hydroxylated α-Al2O3(0001) termination with 15.3 μ-OH/nm², C atom (bonded to 3 H and N; one of 4 alike) of intact adsorbed Zr(NEtMe)4, adsorbed at a surface density of 0.73 × 10¹⁴ per cm² | PBEsol ΔSCF on r²SCAN+rVV10 geometries (remark: not checked against measurements) | C 1s core-level binding-energy shift relative to C bonded to 3 H and N in gaseous Zr(NEtMe)4, averaged over 4 such atoms -1.06 eV
zinc-blende gallium phosphide, point defect Cr_{Ga}, charge 0, spin 3/2, about C3v symmetry, nucleus: Ga with 4 P at 2.35 to 2.36 Å, 3.96 Å from the atom with the most spin, mean of 3 alike | DD-PBE0 on HSE06 geometries (remark: the isotropic part lacks core polarization) | isotropic hyperfine parameter a(⁶⁹Ga) 44.5 MHz | dipolar hyperfine coupling T(⁶⁹Ga) (A∥ = A_iso + 2T) 2.08 MHz
amorphous In-Zn mixed oxide with a molar In-to-Zn ratio of 2:1, O atom (bonded to 4 Zn; 3.41 Å from the defect) at an O vacancy (charge 0; the missing O was bonded to 1 In and 3 Zn; nearest metals Zn at 1.9 Å, In at 2.2 Å, Zn at 2.3 Å, Zn at 2.3 Å and In at 3.3 Å) | LAK on r²SCAN geometries (remark: such values missed their lab check; a learned potential made the glass; includes a lasting rearrangement of the glass) | NQCC C_Q for ¹⁷O -2.21 MHz
amorphous In-Ga oxide (In:Ga = 1:1), O atom (bonded to 1 In and 2 Ga; 2.47 Å from the defect) at an O vacancy (charge +2; the missing O was bonded to 1 In and 3 Ga; nearest metals Ga at 2.2 Å, Ga at 2.3 Å, Ga at 2.3 Å, In at 2.7 Å and Ga at 3.0 Å) | LAK on r²SCAN geometries (remark: such values missed their lab check; a learned potential made the glass) | NQCC C_Q for ¹⁷O 4.13 MHz
beta-Si3N4 [P63/m], Tc on Si's site, charge +2, spin 1/2, about Cs symmetry | hybrid DFT (HSE06) | total nitrogen spin population 0.26 electrons | total silicon spin population 0.06 electrons | total technetium spin population 0.69 electrons
amorphous In-Zn mixed oxide with a molar In-to-Zn ratio of 1:1, Zn atom (neighbours O at 1.85, 1.93 and 2.02 Å; H at 1.86 Å; nearest metal Zn at 2.84 Å; 1.86 Å from the defect) at an O vacancy holding one H (charge +1; as H on metal; the missing O was bonded to 1 In and 3 Zn; nearest metals In at 1.8 Å, Zn at 2.1 Å, Zn at 2.3 Å, Zn at 3.1 Å and Zn at 3.3 Å) | r²SCAN ΔSCF (remark: not checked against measurements; a learned potential made the glass; includes a lasting rearrangement of the glass; without the cell's charged background, about 0.2 eV higher per unit of positive charge) | XPS chemical shift ΔE_b of the Zn 2p level relative to its mean in the defect-free film 0.19 eV
monoclinic HfO2 with a fluorinated (001) face carrying bridging fluorine at an areal density of 7.6 nm⁻², surface Hf atom (bonded to 4 O and 2 F, and to P of the adsorbate; 1.0 Å below the adsorbate-free surface's top heavy atom) beside intact adsorbed PH3, adsorbed at a surface density of 0.95 × 10¹⁴ per cm² | r²SCAN ΔSCF on r²SCAN+rVV10 geometries (remark: its lab check passed, but had no case like this; one of several forms of this termination; the surface is metastable, as it has a lower form; its calibration, in a metal, may not carry over; less sure for a transition metal in a compound) | binding energy E_b of the hafnium 4f7/2 level with respect to the vacuum level of the surface without adsorbates (calibrated to one measured line) 22.57 eV
reaction CH2NH* → CH2N* + H* on C54-TiSi2(131) | non-spin-polarized r²SCAN+rVV10//rev-vdW-DF2 in VASP (remark: the same calculation in rev-vdW-DF2 missed its lab check; these minima needn't be the lowest) | ΔE‡_fwd relative to the local minimum adjoining the TS on the reactant side 1.236 eV | reverse activation barrier from the local minimum immediately after the transition state 0.530 eV
aqueous cleavage of the Sn-O bond of Sn(CH3)(OH)2-OSn(OH)2CH3 (a cluster model of a tin-oxo resist) by two HF, reactants plus 3 explicit H2O, preformed etchant complex conc. 1 M, incoming group attaches to the metal first | LC-ωPBE-D3(BJ)/SMD//B3LYP-D4 (remark: this method missed its lab check; includes the metal's uptake of water; the metal may hold too few waters; forms with a further bridge, which can be much lower, were left out) | product-complex free energy at 25 °C, referenced to the free reactants -55.9 kJ/mol
SiH(CH3)3 on Mo(110) in the presence of preadsorbed Cp (2.3 × 10¹⁴ cm⁻²), in-plane cell area 1.75 nm² | optB88-vdW//rev-vdW-DF2 (remark: the same calculation in rev-vdW-DF2 missed its lab check on clean surfaces; an adsorbed state may be short-lived) | adsorption energy E_ads (negative = bound) -0.81 eV
bare Cu(111) surface, N atom (bonded to H and 2 C, and to Cu of the surface) of intact adsorbed HNEtMe, adsorbed at a surface density of 1.14 × 10¹⁴ per cm² | RPBE ΔSCF on r²SCAN+rVV10 geometries (remark: not checked against measurements) | core-level N 1s binding-energy shift (relative to N bonded to H and 2 C in gaseous HNEtMe, after adding the adsorbate-free surface's work function) -0.31 eV
AlN(10-10), with one OH on each top Al and one H on each top N, surface O atom (bonded to Al, and to Si of the adsorbate; level with the adsorbate-free surface's top heavy atom) beside the adsorbed product of the step O-H* + Si2Cl6 → O-Si(SiCl3)Cl2* + HCl (SiCl3 = trichlorosilyl), coverage 1.08 per nm² | r²SCAN+rVV10 (remark: the surface is metastable, as it has a lower form; the product may have lower forms) | bonded O–Al distance 1.74 Å | d(O–Si_ads) 1.59 Å